COH* on Si-terminated NiSi2(111) by RPBE//rev-vdW-DF2 (remark: the same calculation in rev-vdW-DF2 missed its lab check) => formation energy (against CH4(g), H2O(g) and H2(g)) 3.35 eV
Cu2O (Pn-3m), N on O's site, charge -1 by r²SCAN (remark: such values missed their lab check) => initial-state O 1s binding-energy shift from the perfect crystal (one atom 3.7 Å from the defect's centre) -0.57 eV
Si:HfO2 in the antipolar Pbca phase, 6.25 cation% Si, coherent with the (001) plane of the polar phase at -3% biaxial strain, in its own most stable orientation, one SQS supercell (Hf30Si2O64) by r²SCAN+rVV10 => mean Bader charge of Si 3.28 e, mean Bader charge of Hf 2.73 e, mean Bader charge of O -1.38 e
fully H-covered Si(110) surface (one terminal H per first-layer Si), band of the bend of SiH bonded to three Si (24 modes per cell), A_cell = 1.3 nm² by GGA-PBEsol (remark: not checked against measurements) => infrared intensity (per cell, field normal to the surface) 11 km/mol
reaction MoO2Cl2(g) + 5 SiH3N(CH3)2(g) → MoSi2(s) + 5 CH3NCH2(g) + SiCl2(g) + 2 SiO(g) + 10 H2(g) by optB88-vdW//rev-vdW-DF2 (remark: this method missed its lab check, putting depositions too far uphill) => electronic reaction energy 9.03 eV, reaction free energy with each gas at 1 bar (200 °C) 0.53 eV, reaction free energy with each gas at 1 bar (300 °C) -0.98 eV, reaction free energy with each gas at 1 bar (400 °C) -2.49 eV
gaseous PtF6, name: platinum hexafluoride by ωB97M-V//ωB97X-D3(BJ) => F 2p share of the extra electron's orbital in the relaxed anion 52 %, Pt 5d share of the extra electron's orbital in the relaxed anion 46 %, root-mean-square radius of the extra electron's orbital in the relaxed anion 1.6 Å
monoclinic ZrO2 (P21/c), S on O's site, charge +2, on the O site with 3 Zr at 2.05 to 2.16 Å by r²SCAN (remark: such values missed their lab check) => initial-state O 1s binding-energy shift from the perfect crystal (one atom 3.0 Å from the defect's centre) 0.30 eV, initial-state O 1s binding-energy shift from the perfect crystal (one atom 3.3 Å from the defect's centre) 0.25 eV, initial-state O 1s binding-energy shift from the perfect crystal (mean over 2 atoms 3.4 Å from the defect's centre) 0.35 eV, initial-state O 1s binding-energy shift from the perfect crystal (one atom 3.8 Å from the defect's centre) 0.50 eV, initial-state O 1s binding-energy shift from the perfect crystal (one atom 4.0 Å from the defect's centre) 0.54 eV, initial-state O 1s binding-energy shift from the perfect crystal (one atom 4.2 Å from the defect's centre) 0.65 eV
free-standing 2H-WS2 monolayer with B at the S site by r²SCAN+rVV10 + SOC (remark: such values missed their lab check) => transition level above valence band (+1/0) -0.33 eV, transition level below conduction band (+1/0) 2.04 eV, transition level relative to the vacuum level (+1/0) -6.05 eV, transition level above valence band (0/-1) 0.57 eV, transition level below conduction band (0/-1) 1.15 eV, transition level relative to the vacuum level (0/-1) -5.16 eV
dissociative ionization of gaseous SiF3(SH) into SiF2(SH) + F⁺ + 2 e⁻ by electron impact by CCSD(T)//ωB97X-D3(BJ) (remark: not checked against measurements) => thermochemical threshold energy at 0 K 24.25 eV
Si-doped polar orthorhombic Hf0.5Zr0.5O2 (Pca2₁) with Si on 6.25% of cation sites, coherent with the (001) plane of the polar phase at -2% biaxial strain, in its own most stable orientation, one SQS supercell (Hf15Zr15Si2O64) by LDA (remark: not checked against measurements) => energy relative to the polar Pca21 film -0.9 meV per formula unit
monoclinic HfO2 (P21/c), vacancy of O, charge -2, spin 1, on the O site with 4 Hf at a mean 2.20 Å, about C1 symmetry, nucleus: Hf with 6 O at 2.10 to 2.26 Å, with the most spin by HSE (remark: hardly checked against measurements for such a metal; the ground state is unsure; the orbital term is left out, and may be large; the isotropic part lacks core polarization) => principal ¹⁷⁷Hf hyperfine value (smallest in size) 18.6 MHz, principal ¹⁷⁷Hf hyperfine value (middle in size) 27.0 MHz, principal ¹⁷⁷Hf hyperfine value (largest in size) 28.0 MHz
single Mo adatom on Cu(111) with Zn in a quarter of its top layer by r²SCAN+rVV10 (remark: this method missed its lab check on metal adatoms; the added element's arrangement is assumed) => adsorption energy from the free atom (negative if bound) -2.523 eV
CHC adsorbed on Rh(211) precovered with 5.6 O per nm², 1.07 nm² cell by r²SCAN+rVV10//rev-vdW-DF2 (remark: the same calculation in rev-vdW-DF2 missed its lab check on clean surfaces; the search may have missed a lower arrangement of the layer; the slab's lower magnetic state isn't used) => formation energy (against CH4(g) and H2(g)) 2.34 eV, change in adsorption energy from the clean surface (positive if weaker) 0.75 eV
CH3C adsorbed on Ni-terminated δ-Ni2Si(100) (axes b < a < c) by rev-vdW-DF2 (remark: this method missed its lab check) => formation energy (against CH4(g) and H2(g)) 2.02 eV
gas-phase reaction Co(MeCp)(CO)2 + NH3 → Co(NH2)(CO)2 + MeCpH by CCSD(T)//PBE0-D3(BJ) (remark: not checked against measurements; the saddle lies below the separated products; a large T1 diagnostic; the products need a change of spin; the barrier from the reactants' complex may be much higher) => activation enthalpy at 298 K (one step, from separated reactants) 196.7 kJ/mol
gaseous Ru(O2CH)2, name: bis(formato)ruthenium by B2GP-PLYP-D3(BJ)//ωB97X-D3(BJ) (remark: not checked against measurements) => vertical ionization energy 8.76 eV, adiabatic ionization energy 8.58 eV, vertical electron affinity 1.38 eV
surface reaction CH2CHCH2_ads → CH2CCH2_ads + H_ads on single-crystal Ru(0001) by harmonic transition-state theory on r²SCAN+rVV10//rev-vdW-DF2 (remark: the same calculation in rev-vdW-DF2 missed its lab check on barriers) => log10 of the forward rate constant in s⁻¹ (200 °C) 9.2, log10 of the forward rate constant in s⁻¹ (300 °C) 9.9, log10 of the forward rate constant in s⁻¹ (400 °C) 10.4, log10 of the backward rate constant in s⁻¹ (300 °C, per site at unit coverages) 8.1
one Cr atom on defect-free freestanding single-layer 1T-HfSe2 by RPBE on r²SCAN+rVV10 geometries (remark: the same calculation in r2SCAN+rVV10 missed its lab check; may not be converged) => energy relative to the free atom (at the transition state for passing through) 0.47 eV
a-Al2O3/a-In3GaZn2O8 interface with a nearby oxygen vacancy, 2.4 Å into the amorphous In3GaZn2O8 from interface 2, total charge +2, reaction: H in the O vacancy + H on a nearby anion → the vacancy + H2 by r²SCAN + harmonic transition-state theory (remark: one path at one site in one model; only H's modes are counted; no tunnelling; not checked against measurements) => kinetic isotope effect on the forward rate, hydrogen over deuterium (at 125 °C) 3.3, kinetic isotope effect on the forward rate, hydrogen over deuterium (at 400 °C) 2.2, kinetic isotope effect on the reverse rate, hydrogen over deuterium (at 125 °C) 2.2, kinetic isotope effect on the reverse rate, hydrogen over deuterium (at 400 °C) 2.0
gas-phase dissociative electron attachment e⁻ + Ir(NMe2) → Ir⁻ + NMe2 by r²SCAN-D4//ωB97X-D3(BJ) (remark: not checked against measurements) => thermochemical threshold energy at 0 K 1.34 eV
gas-phase ligand exchange between Al(CH3)3 and Si2H6 to form AlH(CH3)2 and CH3SiH2SiH3 by ωB97M-V//ωB97X-D3(BJ) => Eckart tunneling factor at the highest transition state (100 °C) 1.1, Eckart tunneling factor at the highest transition state (200 °C) 1, Eckart tunneling factor at the highest transition state (300 °C) 1, Eckart tunneling factor at the highest transition state (400 °C) 1
alpha-quartz SiO2 (P3_221), gold incorporated on the silicon sublattice, charge state -2, total spin 1/2, approximate point group C1 by r²SCAN on HSE06 geometries => net spin on all the Au atoms 0.57 electrons, net spin on all the O atoms 0.42 electrons, net spin on all the Si atoms 0.02 electrons
wurtzite GaN (P63mc), Cd on Ga's site, charge -1, no free-carrier scattering, 1e20 defects/cm³, averaged over directions by PBEsol (partly with r²SCAN force constants) + T-matrix and Boltzmann transport (remark: the same calculation in r2SCAN missed its lab check on dopants that give free carriers; the defect's scattering is probably a little low) => reduction of the lattice thermal conductivity at 300 K 48 %, added thermal resistivity at 300 K 4.0 m K/kW
C2H4 adsorbed on the hydrogen-terminated Si0.5Ge0.5(100) surface with a (2×1) dimer reconstruction and a single H on each dimer atom, molecularly adsorbed at 0.82 per nm² by r²SCAN+rVV10 (remark: one random arrangement of the alloy; at best metastable, as a reacted form is lower in r2SCAN+rVV10) => shortest nonbonded distance from adsorbate H to surface Ge 3.33 Å, largest change in C-H bond length on adsorption 0.003 Å, largest change in C-C bond length on adsorption 0.000 Å